Calculated properties

Crystal  Space group  Theory  Volumetric mass density [g cm⁻³]  Energy above the lowest-energy combination of other phases [meV per atom]  E_coh [eV per atom]
AlVO₄  #12  r2SCAN meta-GGA  3.70  11  6.12